Simulation summary

compound	symmetry	case	theory	remark	¹⁷⁷Hf principal hyperfine coupling constant (smallest in magnitude) [MHz]	¹⁷⁷Hf principal hyperfine coupling constant (middle by magnitude) [MHz]	largest-magnitude principal value of the ¹⁷⁷Hf hyperfine tensor [MHz]
monoclinic hafnium(IV) oxide	P21/c	missing Hf atom (VHf), charge -3, spin 1/2, about C1 symmetry, nucleus: Hf with 7 O at 1.91 to 2.30 Å, 2.09 Å from the atom with the most spin	hybrid DFT (HSE06)	this charge is never the stable one; the isotropic part lacks core polarization	-17.0	-19.6	-21.2